First-principles data

BaRh2B2 (I4/mmm)
functional: rMS-RPBEl
remark: doubtful: it includes the strain energy of another functional's geometry
formation energy: -0.48 eV/atom

rhombohedral Ca2Rh3P (#166)
functional: PBEsol
density of states within about 0.4 eV of the Fermi level: 0.507 states/eV per atom